Task: estimate the r²SCAN+rVV10 result for a Cs₂TeBr₆(100)/SrTiO₃(100) junction.
Answer: work of separation 0.211 J/m², shortest distance across 3.27 Å and interface dipole 0.464 eV

Q: What does r²SCAN+rVV10 give for a Cd(0001)/Ca₂Ga₂O₅(010) junction (remark: this method failed a lab check: work of separation)?
A: The work of separation is 0.770 J/m².

Task: estimate the r²SCAN+rVV10 result for a tetragonal GeO₂(110)/CsH(110) junction, lattice match 2.
Answer: work of separation 0.542 J/m², shortest distance across 2.82 Å and interface dipole 2.80 eV

Q: What does r²SCAN+rVV10 give for F-43m GaSb(110) on Pnma SrTa2O6(001)?
A: The work of separation is 0.383 J/m², the shortest distance across is 1.95 Å and the interface dipole is 1.19 eV.

Q: What does r²SCAN+rVV10 give for the Ni(111)/La₂SiO₅(100) interface (remark: this method failed a lab check: a work of adhesion's change between two substrates)?
A: The work of separation is 1.19 J/m², the work of adhesion (at most twice the metal's surface energy) is 1.19 J/m² and the contact angle is 121 degrees.

Task: estimate the r²SCAN+rVV10 result for a Li(110)/Ta₂Se₃(101̄) junction.
Answer: work of separation 1.40 J/m², shortest distance across 2.47 Å and contact potential -1.29 eV

Q: What does r²SCAN+rVV10 give for a Zr(101̄0)/Zr₃GeO₈(001) junction (remark: this method failed a lab check: work of separation)?
A: The work of separation is 3.91 J/m².

Task: estimate the r²SCAN+rVV10 result for Pmmn CuTe(001) on I-42m Cu2CdSnS4(001) (remark: this method failed a lab check: work of separation).
Answer: work of separation 0.280 J/m²

Q: What does r²SCAN+rVV10 give for a BaAl₂O₄(0001)/InSb(110) junction, lattice match 2?
A: The work of separation is 0.559 J/m², the shortest distance across is 2.29 Å and the interface dipole is -0.523 eV.

Q: What does r²SCAN+rVV10 give for a K₃OI(100)/Ge₂Sb₂Te₅(0001) junction?
A: The work of separation is 0.593 J/m², the shortest distance across is 2.07 Å and the interface dipole is -2.01 eV.

Task: estimate the r²SCAN+rVV10 result for an Au(111)/CsS(011) junction (remark: this method failed a lab check: work of separation).
Answer: work of separation 0.453 J/m²

Task: estimate the r²SCAN+rVV10 result for a LaScO₃(001)/CuInS₂(110) junction, lattice match 2.
Answer: work of separation 1.08 J/m², shortest distance across 2.14 Å and interface dipole -0.651 eV